DFT results

Calculations on Ta2HfW3 in Cmmm with r2SCAN yield a V/N of 17.2 A^3/atom.